[r²SCAN] interfacial Al at coincident Ir(111)/w-AlN(000-1) (N-terminated), most energetically favourable site, 1 impurity atom per 0.77 nm², cell matching 4:3, misorientation 30°, strain on AlN 1%/1% (remark: an idealized interface, with no sites tried inside the AlN): shortest Al-N distance from the solute = 1.90 angstrom, shortest Al-Ir distance from the solute = 2.50 angstrom, Al solute charge from Bader analysis = 2.22 e, Voronoi cell volume of the Al solute = 16.2 Å³